Simulation summary

Q: What does r2SCAN meta-GGA give for Ba3Hf2InO9 (P-3m1, #164)?
A: The heat of formation is -3.11 eV/atom.

Q: What does r2SCAN meta-GGA give for Mo3V4W4 (I4/mmm, #139)?
A: The heat of formation is -0.09 eV/atom.

Q: What does r2SCAN meta-GGA give for Cu4Sr3Zn7 (C2/m, #12)?
A: The heat of formation is -0.16 eV/atom.

Task: estimate the r2SCAN meta-GGA result for Ca12Zn6Sn (Im-3).
Answer: heat of formation -0.26 eV/atom

Q: What does r2SCAN meta-GGA give for Cu4Sr3Zn4 (C2/m, #12)?
A: The heat of formation is -0.13 eV/atom.

Task: estimate the r2SCAN meta-GGA result for Au3In7La (R-3c, #167).
Answer: heat of formation -0.44 eV/atom

Q: What does r2SCAN meta-GGA give for Sc5Hf (C2/m)?
A: The heat of formation is 0.10 eV/atom.

Q: What does r²SCAN+rVV10 give for C13H22B2N2Zn (P-1, #2)?
A: The heat of formation is -0.07 eV/atom.

Q: What does r2SCAN meta-GGA give for Ba3Mg2Au4In2 (P-3m1)?
A: The heat of formation is -0.60 eV/atom.

Task: estimate the r2SCAN meta-GGA result for CRe2 (P6_3/mmc, #194).
Answer: heat of formation -0.09 eV/atom

Task: estimate the r2SCAN meta-GGA result for CaMg7Si8O24 (P1).
Answer: heat of formation -3.09 eV/atom

Q: What does r2SCAN meta-GGA give for ordered AcMg0.75Cd0.25 (P4/mmm, #123)?
A: The heat of formation is -0.16 eV/atom.

Q: What does r2SCAN meta-GGA give for Co2FeHf4 (R-3m, #166)?
A: The heat of formation is -0.15 eV/atom.

Q: What does r2SCAN meta-GGA give for B4Ru4Y (I4_1/acd, #142)?
A: The heat of formation is -0.53 eV/atom.

Q: What does r2SCAN meta-GGA give for As4Ni2Pd2Ti2Zr (Pm, #6)?
A: The heat of formation is -0.78 eV/atom.

Task: estimate the r2SCAN meta-GGA result for AgNi2Sc8 (C2/m, #12).
Answer: heat of formation -0.17 eV/atom

Q: What does r2SCAN meta-GGA give for ClO4PSr2 (Pbcm, #57)?
A: The heat of formation is -3.13 eV/atom.

Q: What does r2SCAN meta-GGA give for Hf4InN2S (P-6m2, #187)?
A: The heat of formation is -1.39 eV/atom.

Task: estimate the r2SCAN meta-GGA result for F7Hg2Rb3 (I4/mmm, #139).
Answer: heat of formation -2.29 eV/atom

Q: What does r2SCAN meta-GGA give for Bi3GePd4Sr2 (P-4m2, #115)?
A: The heat of formation is -0.61 eV/atom.

Task: estimate the r²SCAN+rVV10 result for Br5Hg6Se4Tl (I4/m, #87).
Answer: heat of formation -0.50 eV/atom

Task: estimate the r2SCAN meta-GGA result for BaH6O6Sn (P2_1/c, #14).
Answer: heat of formation -1.58 eV/atom

Q: What does r2SCAN meta-GGA give for Ag6Ga8Sn (R-3, #148)?
A: The heat of formation is 0.08 eV/atom.

Q: What does r²SCAN+rVV10 give for C9H10O4 (P1, #1)?
A: The heat of formation is -0.40 eV/atom.

Q: What does r²SCAN+rVV10 give for Ce2CsSe5 (Cmcm, #63)?
A: The heat of formation is -1.75 eV/atom.

Task: estimate the r2SCAN meta-GGA result for TlPF6 (R-3m).
Answer: heat of formation -2.71 eV/atom

Task: estimate the r2SCAN meta-GGA result for Sc2Zr4Ga3N3 (C2/c).
Answer: heat of formation -1.31 eV/atom

Q: What does r2SCAN meta-GGA give for Ge4Ir2La3 (C2/m, #12)?
A: The heat of formation is -0.92 eV/atom.

Q: What does r2SCAN meta-GGA give for LaPd4B (P6/mmm)?
A: The heat of formation is -0.67 eV/atom.

Task: estimate the r2SCAN meta-GGA result for Mg2NCl (R-3m).
Answer: heat of formation -1.38 eV/atom

Q: What does r2SCAN meta-GGA give for LaScPd2Ge2 (P-3m1)?
A: The heat of formation is -1.02 eV/atom.

Q: What does r²SCAN+rVV10 give for C12H16Cl2O3S (P-1, #2)?
A: The heat of formation is -0.28 eV/atom.